First-principles data

## (100)-oriented Cd<sub>3</sub>S<sub>2</sub>Te surface (#44), 8.5-Å-thick slab
DFT (r2SCAN) results
calculated smallest direct gap: 2.017 eV

## NaO (sodium peroxide) (#64), (110)-oriented surface, 6.4-Å-thick slab
N12-SX results
calculated smallest direct gap: 3.131 eV